First-principles data

- A-type La2O3, N_{O}–H_{i} pair, charge +1, spin 1/2, on the O site with 6 La at a mean 2.73 Å, about C1 symmetry, nucleus: La with 6 O at 2.31 to 2.79 Å and 1 N at 2.80 Å, 2.8 Å from the atom with the most spin: DD-PBE0 on HSE06 geometries (remark: this charge is never the stable one; the isotropic part lacks core polarization) ¹³⁹La Fermi contact hyperfine coupling 5.65 MHz, anisotropic ¹³⁹La hyperfine coupling constant b (A∥ = a + 2b) 12.9 MHz